Computed values

formula, space group, system, theory, remark, highest zone-center phonon [cm-1]
MgHg5S2Te4, P3m1, at 6 GPa, r²SCAN, without LO-TO splitting, 402
rhombohedral NaLi2P, R3m, -, PET-OMat-S (machine-learned potential), without LO-TO splitting, 460
Rb6OTe2, Fm-3m, -, PBEsol, without LO-TO splitting, 291
triclinic PdS2Cl6, P-1, at 2 GPa, r2SCAN+D3(BJ), doubtful: it relaxed to a cell whose proportions differ from the given one's by over 8%; without LO-TO splitting, 503
rhombohedral CdAl4P4Te, R3m, +1% uniaxial strain along [11-20], PBEsol, without LO-TO splitting, 440
Ga2Al4PNAs4, Cm, +1.5% shear strain between [001] and [010], HSE06, without LO-TO splitting, 620
orthorhombic VPd2, Immm, -0.8% uniaxial strain along [001], MEAM (force field), without LO-TO splitting, 253
Hf6PtAl2, P-62m, "-3% biaxial strain in the (11-20) plane, other dimensions held", PBEsol, without LO-TO splitting, 348
TiSe3, P21/m, +2.4% shear strain between [010] and [100], rVV10, without LO-TO splitting, 308
hexagonal Ni2Ge, P63/mmc, +0.5% biaxial strain in the (11-20) plane, PET-OMat-S (machine-learned potential), without LO-TO splitting, 293
trigonal TiNbNi2Zn2, P-3m1, at 10 GPa, HSE06, without LO-TO splitting, 335
hexagonal RbAgTe, P-6m2, -, PET-OMAD-S (machine-learned potential), without LO-TO splitting, 142